First-principles data

| crystal | space group | system | method | remark | result |
|---|---|---|---|---|---|
| Sc2TiO | P63/mmc | +1% biaxial strain in the (0001) plane | BEEF-vdW | - | cell volume per atom 16.4 Å³/atom |
| Y2Ga2Sn2N | I4/mmm | - | TPSS | doubtful: it includes the strain energy of another functional's geometry | formation energy -0.53 eV atom⁻¹ |
| Cs2SrSnGeTe4 | Cm | - | DFT-PBEsol | - | hole effective mass (harmonic mean over directions) 0.442 m0 |
| P4N6O | Pnnm | - | DFT-HSE06 | - | formation energy -0.61 eV atom⁻¹ |